{"compound": "CsCu2Br3", "space_group": "Cmcm", "system": "(131) surface, ending in Cu over Br", "method": "r²SCAN+rVV10", "direction-averaged surface stress (tensile positive) [N/m]": 0.0}
{"compound": "Mg2TiO4", "space_group": "P4122", "system": "(001) surface, ending in half a plane of Mg over O", "method": "DFT (r2SCAN)", "outward relaxation of surface Mg atoms relative to the slab center [Å]": -0.76}
{"compound": "zinc-blende GeSi", "system": "W interstitial (W_i)", "method": "r²SCAN with HSE06 band edges", "unpaired electron number in the q = +1 state": 1, "unpaired electron number in the q = 0 state": 0.00}
{"compound": "Sc6GeS4", "space_group": "Cmcm", "system": "(130) surface, ending in half a plane of ScGe over Sc", "method": "DFT (r2SCAN)", "specific surface energy [J m-2]": 0.83}
{"compound": "ferroelectric orthorhombic ZrO2", "system": "O-site H (H_O), 4a (0.13, 0.43, 0.36)", "method": "r²SCAN with HSE06 band edges", "remark": "further charges may be stable", "E_ZPL (hole capture, initial charge 0) [eV]": 4.74, "Franck–Condon shift for hole capture at charge 0 [eV]": 0.80, "average phonon energy ⟨ħω⟩ for hole trapping at a defect of charge 0 [meV]": 65, "HR factor S, lower limit (h⁺ capture, charge state 0)": 12.4, "crossing-point barrier for nonradiative multiphonon hole capture by the center in charge state 0 [eV]": 4.84, "peak photon energy emitted if hole capture by the 0 charge state is radiative [eV]": 3.94}
{"compound": "Se1 Sn4 Te3(010) slab", "space_group": "Cmmm, #65", "system": "top layer a half-occupied layer of Sn2Te2, then Sn2TeSe", "method": "r²SCAN+rVV10", "direction-averaged surface stress (tensile positive) [N/m]": 0.4}
{"compound": "Ba2 Cl7 Er1(010) slab", "space_group": "P2_1/c, #14", "system": "top layer Cl, then Er and, on the other side, top layer Ba, then Cl and Cl", "method": "r²SCAN+rVV10", "γ_avg [J m-2]": 0.48, "ESS − EV (filled surface states) [eV]": 0.67, "average isotropic surface stress (positive = tensile) [N/m]": 0.1}
{"compound": "Hg1 Se2 Zn1", "space_group": "I-42d, #122", "system": "Se-site N (N_Se), in the growth regime where the defect forms most readily", "method": "r²SCAN+rVV10 with HSE06 band edges", "defect formation enthalpy with the Fermi energy at midgap [eV]": 3.43}
{"compound": "2H-MoS2", "system": "Mo-site P (P_Mo)", "method": "r²SCAN+rVV10 with HSE06 band edges", "(0/-) CTL above the VBM [eV]": 0.47, "(0/-) CTL below the CBM [eV]": 1.00}
{"compound": "theta-Al2O3", "system": "Si–Mg complex (Si_Al–Mg_Al)", "method": "PBE0", "(+/0) CTL above the VBM [eV]": 0.55, "(0/2-) CTL above the VBM [eV]": 6.91}
{"compound": "C8H8CuN4NaO2Se4", "space_group": "P21/c", "method": "r²SCAN+rVV10", "area-normalized exfoliation energy [meV/Å^2]": 26.8, "per-atom exfoliation energy [meV/atom]": 44, "single-layer ionisation potential [eV]": 4.78, "monolayer electron affinity χ [eV]": 3.92}
{"compound": "HfNiZn5", "space_group": "P4/mmm", "system": "(001) surface, ending in half a plane of Ni over 2 Zn", "method": "DFT (r2SCAN)", "work function Φ [eV]": 3.97}